First-principles data

[r2SCAN on HSE06 geometries] theta-Al2O3 (C2/m), F on O's site next to N on O's site, charge -1, spin 1/2, on the O site with 3 Al at a mean 1.83 Å and the O site with 4 Al at a mean 1.93 Å, about C1 symmetry, nucleus: Al with 3 O at 1.77 to 1.80 Å and 1 F at 1.82 Å, with the most spin (remark: this charge is never the stable one): aluminum-27 nuclear quadrupole coupling eQV_zz/h = 8.70 MHz, atomic spin population (Voronoi partitioning) = 0.268 electrons
[r2SCAN on HSE06 geometries] aluminium nitride, Ru_Al, charge -2, spin 3/2, about C3v symmetry, nucleus: Al with 4 N at 1.82 to 1.93 Å, 2.91 Å from the atom with the most spin, mean of 3 alike: aluminum-27 nuclear quadrupole coupling eQV_zz/h = -6.43 MHz, atomic spin population (Voronoi partitioning) = 0.011 electrons